First-principles data

Compound, Space group, System, Functional, Largest screened d-shell local moment in the paramagnetic phase [Bohr magnetons], Largest instantaneous d-shell moment m_inst [Bohr magnetons], Quasiparticle mass renormalisation
Ta2Co, I4/mcm, +2% biaxial strain in the (110) plane, PBEsol+DMFT, 0.080, 1.438, 1.078
TaNb2N3, Cm, -, PBEsol+DMFT, 0.000, 1.568, 1.058
bismuth copper oxide (BiCuO4), "Cmmm, #65", +1% (001) biaxial strain, PBEsol+DMFT, 0.339, 0.991, 1.539
intermetallic NbRhCo4, "F-43m, #216", -, PBEsol+DMFT, 0.566, 1.743, 1.792